Crystal	Case	Theory	Remark	C_Q (e²qQ/h) of ⁶⁷Zn [MHz]
non-crystalline InGaZnO4	Zn atom (bonded to 4 O; 2.71 Å from the defect) at an O vacancy holding two H (charge +2; as one H on metal and a hydroxyl; the missing O was bonded to 2 In, 1 Ga and 1 Zn; nearest metals In at 2.0 Å, Zn at 2.1 Å, Ga at 2.3 Å, In at 2.8 Å and Zn at 3.2 Å)	LAK on r2SCAN geometries	such values missed their lab check; a learned potential made the glass	-22.0